{"formula": "otherwise clean GaN(10-10) surface", "case": "reaction NH2* → NH* + H* (decomposition of an adsorbed fragment; the group's H moves to a surface N atom that is three or more bonds from its site, and its N atom bonds to a surface Ga atom that is two bonds from its site) at two bonded surface atoms (Ga-NH2 and N-H), 1.32 nm² simulation cell", "xc": "r²SCAN+rVV10", "Bader charge of the reacting Ga atom at the transition state [e]": 1.65, "Bader charge of the reacting H atom at the transition state [e]": 0.46}